DFT results

hafnium nitride (HfN) (P63mc, no. 186), at 5 GPa | r²SCAN (remark: doubtful: it includes the strain energy of another functional's geometry) | enthalpy relative to the P63/mmc structure 552.3 meV/atom